{"compound": "bilayer of α-In2Se3-type Al2Te3 (fourfold side up) on α-In2Se3-type Al2Te3 (fourfold side down) with its upper layer shifted 7/12 of the cell's long diagonal from AbBcA AbCcA stacking", "system": "sites lettered from the bottom, anions in capitals, AbBcA BcAaB is at 1/3", "method": "r2SCAN+rVV10", "remark": "not checked against measurements", "E − E(AbBcA BcAaB) [meV per unit cell]": 18.64, "interlayer distance between facing atomic planes [Å]": 3.651}